We ran PET-OMat-S (machine-learned potential) on CrPd3Pt (Cm) and found that its θD from elastic constants is 307.2 K.